First-principles data

Calculations on Ta dopant at the fcc-Cu Σ19[1-10](331) STGB (1 solute atom per 1.11 nm²) with r2SCAN (remark: not checked against measurements) yield a surface binding energy of the solute relative to a substitutional site in bulk Cu, negative for binding, at the most stable site on either fracture surface of -0.35 eV.